Calculated properties

Compound	Symmetry	System	Theory	Remark	Result
Fe1 Li2 Mn1 O4	P2	(001) in-plane biaxial strain of -1.5%	GGA-PBE	-	lattice parameter a 2.841 Å; cell length b 5.826 Å; density 4.334 g/cm^3; average nearest-neighbor distance 1.978 Å; minimum first-shell coordination distance d$_{min}$ of O 1.906 Å
ordered Hf$_{0.25}$Ti$_{0.75}$O$_2$	Cm	(001) in-plane biaxial strain of -1.5%	GFN1-xTB (tight binding)	doubtful	harmonic mean of the directional hole effective masses 3.420 mₑ
Ge2 Ta1 Zr1	Cmmm	at a pressure of 5 GPa	LDA	-	D(E) averaged from about 0.2 eV below to about 0.2 eV above E$_F$ 0.435 states/eV per atom; Fermi velocity averaged over the Fermi surface 5.320 10⁵ m/s
C1 Mn1 Na3 O7 P1	P2$_1$/m	uniaxial strain ε = -1.6% along [010]	mBJ	-	highest spin moment of any atom 4.588 μ_B
Br1 Cs1 Ge1 I2	Cm	-	GGA-PBEsol	-	ΔE$_f$ -1.1 eV/atom
ordered Mg$_{0.2}$Cd$_{0.8}$Se$_{0.4}$Te$_{0.6}$	I$\bar{4}$m2	ε = +1.5% along [110], all other strain components zero	PET-OMAD-S (machine-learned potential)	-	E$_{strained}$ − E$_{unstrained}$ 1.241 meV per atom; applied uniaxial stress (σ > 0 for tension) 0.834 GPa
β-Ge$_3$N$_4$	P6$_3$/m	uniaxial strain ε = +1% along [0001]	PET-MAD-S 1.6 (machine-learned potential)	-	average volume per atom 12 Å^3/atom
Nb12Pt2AgAl	P2/m	-	LAK	-	average volume per atom 18 Å^3/atom